Calculated properties

SnRbF3 in P31c, trigonal by DFT-HSE06 -> computed band-gap energy 5.22 eV
CoSnF6 in R-3 by r²SCAN+U -> computed band-gap energy 3.33 eV